Compound  Symmetry  Method  Result
Co3Ga2  P4/mmm  PET-OMat-S (machine-learned potential)  wavenumber of the lowest-lying optical phonon at the Brillouin zone centre (negative if imaginary) 76.56 cm^-1
Zr10Ga3Bi3  P-62m  LAK  density of states N(E) averaged over approximately EF ± 0.4 eV 0.559 states/eV per atom